Simulation summary

ScZr2Ru4Al (space group R-3m) by DFT (r2SCAN) → electrons per atom (filled shells, Sc 3d) 1.8, band centre from the Fermi level (filled shells, Sc 3d) -2.04 eV, electrons per atom (filled shells, Zr 4d) 2.9, band centre from the Fermi level (filled shells, Zr 4d) -2.54 eV, electrons per atom (filled shells, Ru 4d) 7.5, band centre from the Fermi level (filled shells, Ru 4d) -2.08 eV